Calculated properties

| Formula | System | Functional | Remark | Result |
|---|---|---|---|---|
| amorphous SiO2 with 4.1 OH per nm² | reaction O-SiH2(NHtBu)* + H2O → O-SiH2(OH)* + tBuNH2 (co-reactant's ligand exchange; following O-H* + SiH2(NHtBu)2 → O-SiH2(NHtBu)* + tBuNH2; the grafted Si is bonded to one O of the surface), 1.45 nm² cell | transition-state theory on ωB97M-V//r2SCAN+rVV10 with a CCSD(T) cluster correction | r2SCAN+rVV10 missed its lab check on barriers; a higher saddle may lie on the way; one patch of a glass that a learned potential made | log10 k (s⁻¹) for barrier crossing from the adsorbed state, 300 °C 11.2; log10 k (s⁻¹) for barrier crossing from the adsorbed state, 400 °C 11.5 |
| otherwise Cl-terminated Si(001)-(2×1) | reaction C2H2(g) → C2H2* (addition to dangling bonds; one C atom bonds to each site) at the two atoms of one dimer (bare Ge and bare Ge), surface cell area 2.36 nm² | transition-state theory on ωB97M-V//r2SCAN+rVV10 | r2SCAN+rVV10 missed its lab check on barriers | log10 k (s⁻¹) for barrier crossing from the adsorbed state, 800 °C 10.2; log10 k (s⁻¹) for barrier crossing from the adsorbed state, 1000 °C 10.5 |
| Si(100)-(2×1) with one Si–OH and one Si–H on every dimer (same-side OH ordering along the row) | reaction O-H* + MgCp2 → O-Mg(C5H5)* + CpH (first ligand exchange), 1.18 nm² surface cell | transition-state theory on r2SCAN+rVV10 | this method missed its lab check on barriers; a higher saddle may lie on the way | log10 k for the surface reaction of the adsorbed reactant (k in s⁻¹, 100 °C) 10.8; log10 k for the surface reaction of the adsorbed reactant (k in s⁻¹, 200 °C) 11.3; log10 k for the surface reaction of the adsorbed reactant (k in s⁻¹, 300 °C) 11.6; log10 k for the surface reaction of the adsorbed reactant (k in s⁻¹, 400 °C) 11.8 |
| NH2/NH-terminated β-Si3N4(10-10) (4.5 NH2 nm⁻², 4.5 NH nm⁻²) | reaction NH2* + HCOOH → O2CH* + NH3 (surface group's replacement), surface cell area 1.32 nm² | transition-state theory on rev-vdW-DF2//r2SCAN+rVV10 | not checked against measurements; a barrierless path may exist | log10 k (s⁻¹) for barrier crossing from the adsorbed state, 400 °C 4.5 |